Calculated properties

Crystal	Symmetry	Case	Theory	Result
VNi2Pt	I4/mmm, tetragonal	-	DFT (r2SCAN)	E_f -0.34 eV/atom
Sr2Rh3PdSn4	P-4m2	119Sn Mössbauer spectrum	DFT (r2SCAN)	average isomer shift relative to CaSnO3 or SnO2 1.75 mm/s
HfP2S6	P42/m, tetragonal	-	DFT (r2SCAN)	pressure coefficient of the band gap dE_g/dP 34.6 meV/GPa; calculated volumetric deformation potential of the energy gap -0.81 eV; calculated direct-gap volume deformation potential aV -0.56 eV; bulk modulus 23.4 GPa
Eu2Sc2Sn2O	I4/mmm	-	DFT (r2SCAN)	E_f -1.55 eV/atom
Ca2LaNi	Cmcm, orthorhombic	-	DFT (r2SCAN)	ρλ product along the least favorable axis 32.8 ×10⁻¹⁶ Ω m²; degree of transport spin polarisation -13 %
OsBr3Cl	Cc, monoclinic	-	r²SCAN+rVV10	dNN(Os–Cl) 2.24 Å; dNN(Os–Br) 2.43 Å
Y3ZrN4	Cmmm, orthorhombic	-	DFT (r2SCAN)	mean Y Bader volume 12.8 Å^3; mean Zr Bader volume 11.9 Å^3; mean N Bader volume 15.1 Å^3
SbOF3	P21/c	-	hybrid DFT (HSE06)	calculated Eg (direct) 4.16 eV; calculated Eg (with SOC) 4.16 eV; calculated min. direct gap (incl. SOC) 4.16 eV